First-principles data

Within HSE, ordered GeTe$_{0.75}$Se$_{0.25}$ (R3m) (remark: doubtful: it includes the strain energy of another functional's geometry) is found to have an energy of mixing from GeTe and GeSe in the R3m structure of 13.00 meV/atom.